Q: What does r2SCAN meta-GGA give for the (0001) surface of TbPdAl (space group P-62m) (ending in Pd2Al3 over Tb3Pd)?
A: The work function is 4.6 eV.